[RPBE on rescaled rev-vdW-DF2 geometries] near-surface N out-diffusion in Mo(110), adsorbed nitrogen at 10.7 atoms per nm² (6 per cell), only the most loosely bound atom below the surface, moving from its most favorable site between 2.15 and 4.3 Å deep to the most favorable one at most 2.15 Å deep (remark: not checked against measurements; a whole plane shifted sideways, so it may depend on the slab's size): overall activation energy (no ZPE) = 0.93 eV
[HSE06 on r2SCAN+rVV10 geometries] antipolar orthorhombic (Pbca) Hf0.5Zr0.5O2 with Mg on 9.38% of the cation sites and compensating vacancies on 4.69% of the O sites, stress-free, one quasi-random Zr15Hf14Mg3O61 cell (remark: not checked against measurements): total energy relative to the ferroelectric orthorhombic phase (Pca21) = -8.7 meV per formula unit
[RPBE] Ru at the Cu(111)/α-quartz SiO2(0001) coincidence interface with O-terminated SiO2, areal solute density 1/0.66 nm⁻², commensurate 4:1 surface cells, θ = 0°, ε(SiO2) = 2.8%, 2.8% (remark: the same calculation in r2SCAN missed its lab check; an idealized interface, with no sites tried inside the SiO2; the conductor would break within itself first; the bare oxygen-rich face may have a lower form): Δ(2γ_int) per solute atom in the Rice-Wang model, solute on the Cu fracture surface (negative = embrittling) = -0.35 eV
[LAK on r2SCAN geometries] amorphous indium gallium zinc oxide with an atomic ratio of In:Ga:Zn = 4:2:3, O atom (bonded to 2 In, 1 Ga and 1 Zn; 3.22 Å from the defect) at interstitial H (charge +1; as a hydroxyl; nearest metals Zn at 2.3 Å, Zn at 2.4 Å, In at 2.7 Å, In at 2.8 Å and Ga at 2.9 Å) (remark: such values missed their lab check; a learned potential made the glass; the structure isn't a minimum in HSE06; includes a lasting rearrangement of the glass): ¹⁷O quadrupolar coupling constant C_Q = 1.80 MHz
[LAK] Zr3Al3C5 [P63/mmc], r²SCAN geometry: average carrier speed at the Fermi level = 8.28 ×10⁵ m/s
[r2SCAN + Boltzmann transport with a constant mean free path] Li2La2Si3 [Cmcm], relaxed using the r2SCAN functional, a the shortest axis and b the longest (remark: not checked against measurements): orbital MR (B ⊥ I, Bλ = 100 T nm, three-axis average) = 10 %, orbital MR (B ⊥ I, Bλ = 1000 T nm, three-axis average) = 250 %, orbital LMR at B × MFP = 100 T nm (mean of three axes) = 4.5 %, orbital LMR at B × MFP = 1000 T nm (mean of three axes) = 49 %
[r2SCAN] alpha-quartz SiO2, Pt at an interstitial site, μ_tot(q = -1) = 1 μB, μ_tot(q = -2) = 0 μB, q = -2 in a metastable atomic configuration (remark: one charge is never the lowest (negative U)): mass-weighted lattice relaxation ΔQ between the -1 and -2 charge states = 5.74 amu^½ Å, largest atomic displacement between the -1 and -2 charge states = 0.32 Å
[PBE0-D3(BJ)//ωB97X-D3(BJ)] the gas-phase ion-pair formation e⁻ + Mg(allyl) → Mg⁺ + allyl⁻ + e⁻ (remark: not checked against measurements): thermodynamic threshold energy at 0 K = 7.81 eV
[HSE06] O-vacancy defect near the interface of an amorphous SiO2 film on amorphous InGaZnO4, 3.1 angstroms inside the InGaZnO4 (amorphous) from interface 2 (remark: one site in one model; a metastable level; the glass itself may hold the carrier; this method missed its lab check): E(+1/0) − EV, with EV of amorphous InGaZnO4 = 2.26 eV
[rev-vdW-DF2] solid Hf(C12H14NO)2(NMe2)2 (C12H14NO has SMILES CC([O-])=CC(C)=Nc1ccc(C)cc1), P21/c molecular crystal with 4 formula units in the primitive unit cell: average Hf–O bond length = 2.053 Å, average Hf–N bond length = 2.218 Å, intermolecular d_min(C···H) = 2.71 Å, nearest C–C distance between neighbouring molecules = 3.36 Å, nearest H–H distance between neighbouring molecules = 2.23 Å
[HSE06 ΔSCF on r2SCAN+rVV10 geometries] a-Si3N4 surface at coverages of 4.3 nm⁻² for NH2 and 4.3 nm⁻² for NH, C atom (bonded to 3 H and Al; one of 2 alike) of intact adsorbed AlMe2Cl, adsorption density 0.86 nm⁻² (remark: its lab check passed, but had no case like this; one small patch, and a learned potential made the glass; the surface is metastable, as it has a lower form): EB(C 1s) (adsorbate-free surface E_vac = 0, calibrated to one experimental line) = 287.10 eV
[r2SCAN+rVV10] Al0.75Sc0.25N:Zn,Si (2.08 and 2.08 cat%, respectively), layered hexagonal structure with the layers fixed flat, fully relaxed, single Al34Sc12SiZnN48 SQS: effective coordination number (ECN) of Si = 4.4, average bond length of Si = 1.843 Å, effective coordination number (ECN) of N = 4.5, average bond length of N = 1.993 Å